Calculated properties

AgW7Se16 (Cm) / r²SCAN+rVV10 / mass density 8.67 g/cm^3 / decomposition energy (negative if stable) 136 meV per atom / cohesive energy Ec 4.79 eV per atom / total DOS at the Fermi energy 0.21 per eV per atom